DFT results

Compound & Symmetry & Method & Lattice constant a [Å] & b [Å] & Lattice constant c [Å] & ρ [g/cc] & Average nearest-neighbor distance [Å] \\
\hline
Fe$_{3}$PtPdNi$_{7}$ & Pmmm & DFT-PBEsol & 3.631 & 3.637 & 10.42 & 10.62 & 2.473 \\